{"formula": "TS1 structure on the aqueous-phase pathway for Si–O scission of Si(OH)F2-OSiH3 (a molecular model of SiO2) by the HF2⁻ anion", "case": "3 further explicit waters, etchant at 1 mol/L, associative path; at this point: Si-F forms", "xc": "ωB97M-V/SMD//B3LYP-D4", "WBI of the Si–O bond to the leaving group": 0.74, "IAO charge on the central Si atom [e]": 2.02, "q_IAO(leaving O) [e]": -1.02, "WBI of the forming Si–F bond": 0.15}
{"formula": "CH2NH adsorbed on the Si-terminated Mo5Si3(110) surface", "xc": "r2SCAN+rVV10//rev-vdW-DF2", "remark": "the same calculation in rev-vdW-DF2 missed its lab check on binding energies", "Gibbs adsorption energy within the harmonic approximation at 200 °C and 10 Pa [eV]": -1.03, "Gibbs adsorption energy within the harmonic approximation at 300 °C and 10 Pa [eV]": -0.75, "Gibbs adsorption energy within the harmonic approximation at 400 °C and 10 Pa [eV]": -0.47}
{"formula": "SiCl4 adsorbed on hydroxylated monoclinic ZrO2(-111), with 2.3 terminal OH, 2.3 bridging OH and 2.3 H2O per nm²", "case": "coverage 0.75 per nm², reacted: split into SiCl3 (on O) and Cl (on Zr), 1 Si-Cl bond opened", "xc": "HSE06-D3//r2SCAN+rVV10", "remark": "not checked against measurements; other products may be lower", "reactive adsorption energy from the gas (negative if exothermic) [eV]": -2.68}
{"formula": "beta′-AgZn", "case": "crystal structure from r2SCAN", "xc": "PBEsol + Boltzmann transport with a constant mean free path", "remark": "the same calculation in r2SCAN missed its lab check; the mean Hall coefficient's sign depends on the scattering that is assumed", "ordinary low-field Hall coefficient RH at 295 K (negative for electrons) [×10⁻¹⁰ m³/C]": 0.475}
{"formula": "InGaZnO4", "sg": "P2/m", "case": "Ir on Ga's site, Ga and Zn ordered in rows, charge +1, spin 1/2, about Cs symmetry, nucleus: In with 6 O at 2.16 to 2.23 Å, 5.0 Å from the atom with the most spin, mean of 2 alike", "xc": "HSE06 hybrid DFT", "remark": "the isotropic part lacks core polarization", "principal ¹¹⁵In hyperfine coupling constant of smallest magnitude [MHz]": 3.06, "A(¹¹⁵In) principal value (second largest in magnitude) [MHz]": 3.07, "largest-magnitude principal value of the ¹¹⁵In hyperfine tensor [MHz]": 3.65}
{"formula": "gas-phase reaction Ru(CO)5⁻ → Ru(CO)4⁻ + CO", "xc": "ωB97M-V//ωB97X-D3(BJ)", "remark": "not checked against measurements", "D(0 K) [eV]": 0.14}
{"formula": "clean TiN (100) facet", "case": "reaction [C6H6N]* + Mo(NtBu)2(NMe2)2 → NMe2* + [C6H6N]Mo(NtBu)2(NMe2) (Mo(NtBu)2(NMe2)2 = bis(tert-butylimido)bis(dimethylamido)molybdenum) at a full inhibitor layer of aniline (bound by aniline → C6H6N* + ½ H2; 4.5 per nm²), simulation cell cross-section 1.78 nm²", "xc": "optB88-vdW//r2SCAN+rVV10", "remark": "not checked against measurements; from a constrained structure, not a true saddle; its electronic state is in doubt", "surface reaction barrier starting from the adsorbed state [eV]": 6.09}
{"formula": "Ru(0001) with one hcp-bound O atom per four top-layer Ru atoms (2×2 periodicity)", "case": "C atom (bonded to 3 H and Al; one of 2 alike) of intact adsorbed AlHMe2, surface coverage 0.99 nm⁻²", "xc": "PBEsol ΔSCF on r2SCAN+rVV10 geometries", "remark": "not checked against measurements; partly dissociated, with a bond stretched by over 18%; at best metastable, as a reacted form is lower", "core-level C 1s binding-energy shift (relative to C bonded to 3 H and Al in gaseous AlHMe2, after adding the adsorbate-free surface's work function) [eV]": -1.77}
{"formula": "dissociative electron attachment to gas-phase CF3SH yielding H⁻ and CF3S", "case": "parent molecule: trifluoromethanethiol", "xc": "r2SCAN-D4//ωB97X-D3(BJ)", "remark": "not checked against measurements", "reaction threshold energy from thermochemistry at 0 K [eV]": 3.07}
{"formula": "otherwise H-covered Si(001)-2×1", "case": "reaction Ge2H6(g) → GeH3* + GeH3* (dissociative adsorption; GeH3 goes to the Si atom and GeH3 to the Ge atom) at the two atoms of one dimer (bare Si and bare Ge), 2.36 nm² cell", "xc": "transition-state theory on HSE06-D3(BJ)//r2SCAN+rVV10", "remark": "r2SCAN+rVV10 missed its lab check on barriers; a lower path may exist", "log rate (base 10, s⁻¹ per free site) with the gas at 1 Torr as the initial state, at 400 °C": 1.1, "log rate (base 10, s⁻¹ per free site) with the gas at 1 Torr as the initial state, at 600 °C": 1.3, "log rate (base 10, s⁻¹ per free site) with the gas at 1 Torr as the initial state, at 800 °C": 1.5, "log rate (base 10, s⁻¹ per free site) with the gas at 1 Torr as the initial state, at 1000 °C": 1.6, "log10(k/s⁻¹) from the adsorbed state at 400 °C": 7.3, "log10(k/s⁻¹) from the adsorbed state at 600 °C": 8.5}
{"formula": "polar orthorhombic (Pca21) ZrO2 with Gd on 6.25% of the cation sites and compensating vacancies on 1.56% of the O sites", "case": "on a (111) polar-phase template at -1% epitaxial strain, in its own energetically favored orientation, one Zr30Gd2O63 quasirandom configuration", "xc": "r2SCAN meta-GGA", "remark": "not checked against measurements", "energy relative to the polar o-phase (Pca2_1) film [meV per formula unit]": -0.8}
{"formula": "amorphous SiO2 with 4.1 OH per nm²", "case": "reaction [C2H3O2]* + Ru(C6H6)(chd) → [C2H3O2]Ru(C6H6)* + chd (Ru(C6H6)(chd) = (benzene)(1,3-cyclohexadiene)ruthenium) at a full inhibitor layer of acetic acid (bound by AcOH + OH* → C2H3O2* + H2O; 3.4 per nm²), less one molecule per cell,, 1.45 nm² cell", "xc": "r2SCAN+rVV10", "remark": "not checked against measurements; from a constrained structure, not a true saddle; one patch of a glass that a learned potential made; the constraint may raise the top; the slab has a lower form; the true top may be higher", "transition-state energy relative to the separated reactants [eV]": 2.37, "surface reaction barrier starting from the adsorbed state [eV]": 3.12}